Computed values

Task: estimate the r2SCAN result for Cu2ZnSi2 (C2/m).
Answer: mass per unit volume 5.670 g/cm^3, mean nearest-neighbour distance 2.395 Å, a 5.120 Å, b-axis lattice constant 6.411 Å, c-axis length 4.585 Å and cell angle beta (conventional cell) 104.6 deg

Q: What does HSE06 give for PtGeO (Pca21)?
A: The electron band mass is 0.28 mₑ.

Task: estimate the r2SCAN result for CoCuBi (F-43m) (remark: doubtful).
Answer: net magnetization 0.57 μB per atom

Q: What does r2SCAN give for V5Se4 (I4/m) (biaxially strained by +0.75% in the (001) plane)?
A: The a is 9.343 Å, the c-axis length is 3.321 Å, the mass per unit volume is 6.537 g/cm^3, the mean nearest-neighbour distance is 2.495 Å, the shortest V nearest-neighbour distance is 2.476 Å and the distance from V to its farthest first-shell neighbor is 2.677 Å.